formula & space group & system & method & mean density of states in a window of roughly ±0.4 eV centred on E$_{F}$ [states/eV per atom] \\
\hline
tetragonal YSi$_{3}$ & I4/mmm & As replacing Si (site 2 of 2), substitution level 1/24 & r²SCAN+rVV10 & 0.342 \\
MgSn3 & I4/mmm & - & HSE06 & 0.455 \\
orthorhombic Al$_{4}$Ag$_{3}$Co & C222 & - & r²SCAN & 0.369 \\
trigonal TiHf$_{5}$C$_{3}$N$_{3}$ & P3m1 & Si replacing C (site 1 of 3), substitution level 1/9 & r²SCAN & 0.252 \\